Simulation summary

crystal & theory & remark & log10(k_f/s⁻¹) at 200 °C, per site at unit coverages & log10(k_f/s⁻¹) at 300 °C, per site at unit coverages & log10(k_f/s⁻¹) at 400 °C, per site at unit coverages & log₁₀(k_−1/s⁻¹), reverse step, per site with θ = 1 for each reacting adsorbate, T = 300 °C \\
\hline
surface reaction CH2CHCCH2(ads) + O(ads) → CH2CCHCH(ads) + OH(ads) on Ru(10-15) & harmonic transition-state theory on optB88-vdW//rev-vdW-DF2 & the same calculation in rev-vdW-DF2 missed its lab check on barriers & -2.2 & 0.5 & 2.4 & 0.4 \\
surface reaction CH3CCH(ads) + O(ads) → CH2CCH(ads) + OH(ads) on Mo(110) & harmonic transition-state theory on optB88-vdW//rev-vdW-DF2 & the same calculation in rev-vdW-DF2 missed its lab check on barriers & -5.1 & -2.0 & 0.2 & 9.0 \\